Computed values

methyl-terminated amorphous SiO2 with residual OH (2.8 Si-CH3 and 1.4 OH per nm²), a model of SiOCH, reaction Mo(cht)(CO)3 → Mo(cht)(CO)2* + CO (Mo(cht)(CO)3 = tricarbonyl(cycloheptatriene)molybdenum), supercell area 1.45 nm², p_gas = 10 Pa by transition-state theory on optB88-vdW//r²SCAN+rVV10 (remark: r2SCAN+rVV10 missed its lab check on sticking probabilities; one patch of a glass that a learned potential made; the slab may have a lower form; with estimated vibrations) → activation energy for reaction out of the adsorbed state from the Arrhenius equation at 250 °C 1.72 eV, log10 k_fwd (k_fwd in s⁻¹, adsorbed reactant) at 250 °C -3.4, decadic logarithm of the reverse reaction rate constant, k in s⁻¹, at 250 °C 11.5, log10 of the reactive uptake coefficient at 250 °C -13.4